Calculated properties

PW6B95-D3(BJ)//ωB97X-D3(BJ) predicts that the gas-phase reaction HF + cyclo[OSiH2OSiH2OSiH2] → HOSiH2OSiH2OSiH2F (second reactant: a molecular model of a siloxane ring of three Si; surface modeled: silica) (remark: not checked against measurements) has an enthalpy change of the reaction at 298 K of -54.3 kJ mol⁻¹. optB88-vdW//PBE0-D3(BJ) gives the gas-phase reaction CH3N(CH3)CHCHN(CH3)CH3 → CH3N(CH3)CHCHNCH3 + CH3 a reaction enthalpy ΔrH at T = 298 K of 221.9 kJ mol⁻¹. r²SCAN-D4//ωB97X-D3(BJ) predicts that the silylation channel of the gas-phase AlH(CH3)2 + SiH2Cl2 reaction leading to AlH(SiHCl2)(CH3) + CH4 (remark: not checked against measurements) has an enthalpy change of the reaction at 298 K of -6.4 kJ mol⁻¹. ωB97M(2)//PBE0-D3(BJ) gives the gas-phase reaction Li(OiPr) → LiH + Me2CO (remark: not checked against measurements) a reaction enthalpy ΔHr at T = 298 K of 192.0 kJ mol⁻¹.